Simulation summary

Formula & Space group & Case & Method & Remark & Static dielectric constant ε$_0$ \\
\hline
MoNaLiO$_4$ & I-4 & - & r²SCAN+D3(BJ) & - & 4.5 \\
InRbSbH & P3m1 & with the lattice vectors of RbGaSbH & r2SCAN & - & 9.4 \\
SnSi$_3$O$_8$ & Pmmm & - & PBEsol & - & 16.7 \\
Y$_4$ZnSe$_7$ & Cm & - & PBEsol & doubtful & 28.8 \\